Calculated properties

Sr2YCoO5 (P21/c) by r2SCAN+U → magnetic moment per atom 0.00 μB per atom
Fe₇Al intermetallic (R3̄m) by r2SCAN → magnetic moment per atom 2.26 μB per atom
manganese scandium nitride MnScN₂ (P4/mmm) by r2SCAN → magnetic moment per atom 0.00 μB per atom
scandium tungsten germanide ScWGe₂ (P2₁/m) by r2SCAN → magnetic moment per atom 0.00 μB per atom
GeO₂Zr₂ (Pmmn) by r2SCAN → magnetic moment per atom 0.00 μB per atom
niobium cobalt arsenide NbCoAs₂ (P6₃/mmc) by r2SCAN+rVV10 → magnetic moment per atom 0.00 μB per atom
SrScO (Cmcm) by r2SCAN (remark: the magnetic order is undecided) → magnetic moment per atom 0.03 μB per atom
BaAcGe3 (Fddd) by HSE06 → magnetic moment per atom 0.00 μB per atom
lanthanum molybdenum sulfide La₃MoS₆ (P2₁/m) by HSE06+D3 → magnetic moment per atom 0.00 μB per atom
aluminum tin telluride AlSnTe (R3̄m) by r2SCAN → magnetic moment per atom 0.00 μB per atom
Ta₂PtSn₃ intermetallic (P2/m) by r2SCAN → magnetic moment per atom 0.00 μB per atom
La3As4 (P2/c) by r2SCAN+rVV10 → magnetic moment per atom 0.00 μB per atom
orthorhombic AsCa₃N by r2SCAN → magnetic moment per atom 0.00 μB per atom
Li2CrNbV2O8 (C2/c) by r2SCAN+U (remark: the magnetic order is undecided) → magnetic moment per atom 0.07 μB per atom
FSiSn (P3̄) by r2SCAN+rVV10 → magnetic moment per atom 0.00 μB per atom
zinc titanium oxide Zn₃TiO₅ (P6₃/mmc) by r2SCAN → magnetic moment per atom 0.00 μB per atom